With r2SCAN-L, we obtain for the Ta-W compound TaW6 (No. 139) (remark: doubtful: it includes the strain energy of another functional's geometry) a formation energy from the elements of -0.06 eV per atom.